formula	system	functional	remark	result
gas-phase protolysis Rh(CH2CHCHCH2)Cp + CH$_3$CH$_2$OH → Rh(CH$_2$CHCHCH$_2$)(CH$_3$CH$_2$O) + CpH	-	ωB97M-V//ωB97X-D3(BJ)	this method missed its lab check on transition metals' reaction enthalpies	heat of reaction ΔH at 298 K 178.1 kJ/mol; free enthalpy of reaction Δ$_r$G at 100 °C and 1 bar 173.9 kJ/mol; free enthalpy of reaction Δ$_r$G at 200 °C and 1 bar 173.5 kJ/mol; free enthalpy of reaction Δ$_r$G at 300 °C and 1 bar 173.3 kJ/mol; free enthalpy of reaction Δ$_r$G at 400 °C and 1 bar 173.2 kJ/mol
gas-phase ligand-exchange reaction WBr5 + SiCl4 → WBr4Cl + SiBrCl3	-	r2SCAN-D4//ωB97X-D3(BJ)	not checked against measurements; strong spin-orbit coupling is left out	heat of reaction ΔH at 298 K 6.6 kJ/mol
gas-phase protolysis Ir(CH2CHCHCH2)Cp + HI → Ir(CH2CHCHCH2)I + CpH	-	PW6B95-D3(BJ)//ωB97X-D3(BJ)	the same calculation in ωB97M-V missed its lab check on transition metals' reaction enthalpies	heat of reaction ΔH at 298 K 84.1 kJ/mol
gas-phase conversion of SnH(CH$_3$)$_3$ to SnH$_2$(CH$_3$)$_2$ via protonolysis by H$_2$ with release of CH$_4$	-	CCSD(T)//ωB97X-D3(BJ)	-	heat of reaction ΔH at 298 K -28.2 kJ/mol
gas-phase oxidative addition Cu(acac) + N2H4 → Cu(acac)(NH2)2	acac: acetylacetonate	PBE0-D3(BJ)//ωB97X-D3(BJ)	the same calculation in ωB97M-V missed its lab check on transition metals' reaction enthalpies	heat of reaction ΔH at 298 K -45.0 kJ/mol
the gas-phase abstraction SnCl4 + SiCl3 → SnCl3 + SiCl4	-	PW6B95-D3(BJ)//ωB97X-D3(BJ)	-	heat of reaction ΔH at 298 K -112.8 kJ/mol
gas-phase conversion of Si(OCH$_3$)$_2$(OH)$_2$ to Si(OCH$_3$)(OH)$_3$ via protonolysis by H$_2$O with release of CH$_3$OH	-	PBE0-D3(BJ)//ωB97X-D3(BJ)	-	heat of reaction ΔH at 298 K 2.4 kJ/mol
homogeneous gas reaction in which ZrHF$_3$ and SiH$_4$ swap ligands to yield ZrH$_2$F$_2$ and SiH$_3$F	-	PBE0-D3(BJ)//ωB97X-D3(BJ)	not checked against measurements	heat of reaction ΔH at 298 K 112.4 kJ/mol
insertion reaction VCl$_4$ + SiCl$_2$ → V(SiCl$_3$)Cl$_3$ in the gas phase	-	r2SCAN-D4//ωB97X-D3(BJ)	the same calculation in ωB97M-V missed its lab check on transition metals' reaction enthalpies	heat of reaction ΔH at 298 K -125.2 kJ/mol
the gas-phase protolysis Ru(NH2)Cl3 + NH3 → Ru(NH2)2Cl2 + HCl	-	r2SCAN-D4//ωB97X-D3(BJ)	the same calculation in ωB97M-V missed its lab check on transition metals' reaction enthalpies	heat of reaction ΔH at 298 K 12.0 kJ/mol
the gas-phase silylation RuCl4 + Si2Cl6 → Ru(SiCl3)Cl3 + SiCl4	-	CCSD(T)//ωB97X-D3(BJ)	not checked against measurements; a ground state's spin is unsure	heat of reaction ΔH at 298 K -154.4 kJ/mol
gas-phase ligand exchange Hf(N(CH3)2)3Cp + BH3 → HfH(N(CH3)2)2Cp + BH2N(CH3)2	-	ωB97M-V//ωB97X-D3(BJ)	not checked against measurements	heat of reaction ΔH at 298 K -82.8 kJ/mol; free enthalpy of reaction Δ$_r$G at 100 °C and 1 bar -87.8 kJ/mol; free enthalpy of reaction Δ$_r$G at 200 °C and 1 bar -89.8 kJ/mol; free enthalpy of reaction Δ$_r$G at 300 °C and 1 bar -91.8 kJ/mol; free enthalpy of reaction Δ$_r$G at 400 °C and 1 bar -93.9 kJ/mol
gas-phase conversion of In(OH)F$_2$ to In(OH)$_2$F via protonolysis by H$_2$O with release of HF	-	r2SCAN-D4//ωB97X-D3(BJ)	-	heat of reaction ΔH at 298 K 23.5 kJ/mol
gas-phase protolysis WH2Cp2 + PH3 → WH(PH2)Cp2 + H2	-	ωB97M-V//ωB97X-D3(BJ)	this method missed its lab check on transition metals' reaction enthalpies	heat of reaction ΔH at 298 K 2.8 kJ/mol; free enthalpy of reaction Δ$_r$G at 100 °C and 1 bar 12.9 kJ/mol; free enthalpy of reaction Δ$_r$G at 200 °C and 1 bar 15.3 kJ/mol; free enthalpy of reaction Δ$_r$G at 300 °C and 1 bar 17.4 kJ/mol; free enthalpy of reaction Δ$_r$G at 400 °C and 1 bar 19.3 kJ/mol
gas-phase reaction Mo(CO)5 + Si(NH2)(OSiH3)3 → MoH(NHSi(OSiH3)3)(CO)5	second reactant: a molecular model of an amino group on oxide; surface modeled: silicon oxynitride	ωB97M-V//ωB97X-D3(BJ)	not checked against measurements; the pair has a much lower bound form, so the molecule may stay on the site instead; the path may end in a higher isomer of the product	heat of reaction ΔH at 298 K 1.4 kJ/mol; free enthalpy of reaction Δ$_r$G at 100 °C and 1 bar 78.2 kJ/mol; free enthalpy of reaction Δ$_r$G at 200 °C and 1 bar 99.5 kJ/mol; free enthalpy of reaction Δ$_r$G at 300 °C and 1 bar 120.6 kJ/mol; free enthalpy of reaction Δ$_r$G at 400 °C and 1 bar 141.5 kJ/mol
the gas-phase protolysis MoHCl4 + H2 → MoH2Cl3 + HCl	-	r2SCAN-D4//ωB97X-D3(BJ)	the same calculation in ωB97M-V missed its lab check on transition metals' reaction enthalpies	heat of reaction ΔH at 298 K 58.2 kJ/mol
silyl-transfer reaction MoO$_2$I$_2$ + SiH$_2$Cl$_2$ → MoO$_2$(SiHCl$_2$)I + HI in the gas phase	-	CCSD(T)//ωB97X-D3(BJ)	not checked against measurements; a species has a lower, rearranged form	heat of reaction ΔH at 298 K 121.9 kJ/mol
gas-phase reaction CH2CCHNH2 → CH2CCNH + H2	-	optB88-vdW//PBE0-D3(BJ)	not checked against measurements	ΔH$_{rxn}$ at 298 K 109.0 kJ/mol
gas-phase conversion of SiHCl$_2$CH$_3$ to SiHCl$_3$ via protonolysis by HCl with release of CH$_4$	-	CCSD(T)//ωB97X-D3(BJ)	-	heat of reaction ΔH at 298 K -79.6 kJ/mol
the gas-phase protolysis B(CH3)(NH2)2 + NH3 → B(NH2)3 + CH4	-	PW6B95-D3(BJ)//ωB97X-D3(BJ)	-	heat of reaction ΔH at 298 K -75.1 kJ/mol
homogeneous gas reaction in which RhF$_6$ and Al(C$_2$H$_5$)$_3$ swap ligands to yield Rh(C$_2$H$_5$)F$_5$ and Al(C$_2$H$_5$)$_2$F	-	PBE0-D3(BJ)//ωB97X-D3(BJ)	not checked against measurements; a species has a lower, rearranged form; a species is a high-lying quartet, not what would really form	heat of reaction ΔH at 298 K -311.4 kJ/mol
silyl-transfer reaction SiF$_4$ + SiHCl$_3$ → SiCl$_3$SiF$_3$ + HF in the gas phase	-	r2SCAN-D4//ωB97X-D3(BJ)	not checked against measurements	heat of reaction ΔH at 298 K 167.4 kJ/mol
gas-phase addition Mo((CH3)3CN)2Cl2 + HCl → Mo((CH3)3CNH)((CH3)3CN)Cl3	-	PBE0-D3(BJ)//ωB97X-D3(BJ)	not checked against measurements	heat of reaction ΔH at 298 K -70.8 kJ/mol
gas-phase oxidative addition Ru(Me-amd)2(CO) + CH3OH → RuH(Me-amd)2(CH3O)(CO)	Me-amd: N,N'-dimethylacetamidinate	PBE0-D3(BJ)//ωB97X-D3(BJ)	the same calculation in ωB97M-V missed its lab check on transition metals' reaction enthalpies; the path may end in a higher isomer of the product	heat of reaction ΔH at 298 K 27.8 kJ/mol
gas-phase reaction RhClF5 + HCl → RhCl2F4 + HF	-	ωB97M-V//ωB97X-D3(BJ)	this method missed its lab check on transition metals' reaction enthalpies; a species has a lower, rearranged form	heat of reaction ΔH at 298 K -92.4 kJ/mol; free enthalpy of reaction Δ$_r$G at 100 °C and 1 bar -90.8 kJ/mol; free enthalpy of reaction Δ$_r$G at 200 °C and 1 bar -90.6 kJ/mol; free enthalpy of reaction Δ$_r$G at 300 °C and 1 bar -90.5 kJ/mol; free enthalpy of reaction Δ$_r$G at 400 °C and 1 bar -90.4 kJ/mol
insertion reaction WO$_2$Cl$_2$ + SiHCl → WO$_2$(SiHCl$_2$)Cl in the gas phase	-	r2SCAN-D4//ωB97X-D3(BJ)	the same calculation in ωB97M-V missed its lab check on transition metals' reaction enthalpies	heat of reaction ΔH at 298 K -170.0 kJ/mol
gas-phase conversion of BF$_2$CH$_3$ to BF$_3$ via protonolysis by HF with release of CH$_4$	-	ωB97M-V//ωB97X-D3(BJ)	-	heat of reaction ΔH at 298 K -124.2 kJ/mol; free enthalpy of reaction Δ$_r$G at 100 °C and 1 bar -113.7 kJ/mol; free enthalpy of reaction Δ$_r$G at 200 °C and 1 bar -110.9 kJ/mol; free enthalpy of reaction Δ$_r$G at 300 °C and 1 bar -107.9 kJ/mol; free enthalpy of reaction Δ$_r$G at 400 °C and 1 bar -104.8 kJ/mol
gas-phase protonolysis Al(CH$_3$CH(CH$_3$)O)(CH$_3$O)(CH$_3$) + CH$_3$OH → Al(CH$_3$CH(CH$_3$)O)(CH$_3$O)$_2$ + CH$_4$	-	PBE0-D3(BJ)//ωB97X-D3(BJ)	-	heat of reaction ΔH at 298 K -122.7 kJ/mol
gas-phase protonolysis Al(CH$_3$CH(CH$_3$)O)(CH$_3$)I + HI → Al(CH$_3$CH(CH$_3$)O)I2 + CH$_4$	-	CCSD(T)//ωB97X-D3(BJ)	-	heat of reaction ΔH at 298 K -135.0 kJ/mol
the gas-phase ligand exchange BHCl2 + BH3 → BH2Cl + BH2Cl	-	CCSD(T)//ωB97X-D3(BJ)	not checked against measurements	heat of reaction ΔH at 298 K -10.0 kJ/mol
the gas-phase insertion SiH(N(CH3)2)3 + SiF2 → CH3N(CH3)Si(N(CH3)2)(SiHF2)N(CH3)CH3	-	PBE0-D3(BJ)//ωB97X-D3(BJ)	-	heat of reaction ΔH at 298 K -136.7 kJ/mol
homogeneous gas reaction in which RuOF$_4$ and TiCl$_4$ swap ligands to yield RuOClF$_3$ and TiCl$_3$F	-	r2SCAN-D4//ωB97X-D3(BJ)	not checked against measurements	heat of reaction ΔH at 298 K -60.2 kJ/mol